Computed values

LiCuNiF6 (space group P42nm) by r2SCAN+U => net spin moment 0.0 μB per atom
Ni2SbAs3 (space group Pm) by hybrid DFT (HSE06) => theoretical E_gap with SO coupling 0.00 eV
YbPtGa (space group Pnma) by DFT (r2SCAN) => CIE L* 75, redness (a*) 5, CIELAB b* 1, metric chroma C*_ab 5
CaHfPt (space group P4/nmm) by DFT (r2SCAN) => free-carrier plasma frequency 3.55 eV, root mean square (RMS) electron velocity on the Fermi surface 4.03 ×10⁵ m/s, product of resistivity and mean free path 17.3 ×10⁻¹⁶ Ω m², minimum unscreened plasma frequency 2.09 eV, maximum plasma energy ħω_p 4.09 eV, figure of merit ρλ along the optimal transport axis 13.1 ×10⁻¹⁶ Ω m²
C19H18O3 (space group P-1) by r2SCAN+rVV10 => hole effective mass at 5° from the b axis 7.2 m0, hole mass along an axis tilted 17° from [10−1] 19 m0, hole effective mass at 23° from the normal to the ab plane 44 m0
AuInGa3 (space group P2_1/m) by DFT (r2SCAN) => ħω_p (intraband, unscreened) 6.48 eV, minimum Drude plasma frequency over polarization directions 5.58 eV, lowest plasmon frequency 12.79 eV, plasmonic FOM (−Re ε/Im ε) at 633 nm 1.1, solar absorptance α_s (opaque) 18 %, T_vis of a 10 nm film 13 %
Fr2RbYbF6 (space group Fm-3m) by DFT (r2SCAN) => minimum ytterbium–fluorine bond distance d_min 2.14 Å, minimum rubidium–fluorine bond distance d_min 2.69 Å, minimum francium–fluorine bond distance d_min 3.42 Å
MnCu6Ga (space group P-6m2) by DFT (r2SCAN) => average Mn Bader charge 0.68 e, average Cu Bader charge -0.16 e, average Ga Bader charge 0.27 e
Sr2FeGe2O7 (space group P2_12_12) by hybrid DFT (HSE06) => theoretical lowest direct bandgap 2.05 eV
CuInHfS3 (space group Cmcm) by DFT (r2SCAN) => compression modulus 43 GPa
Pd3Bi2Sb2 (space group C2/m) by DFT (r2SCAN) => average Pd Bader charge -0.47 e, average Bi Bader charge 0.47 e, average Sb Bader charge 0.25 e
Sr2RhPd4Sn3 (space group P-4m2) by DFT (r2SCAN) => volume 22 Å³ per atom